PET-MAD-S 1.6 (machine-learned potential) run on GaIn5As6 (P3m1) finished: volume = 28 Å³/atom
PBEsol run on RbNaMgO2 (C2/c), -1.5% biaxial strain in the (001) plane finished: volume = 16 Å³/atom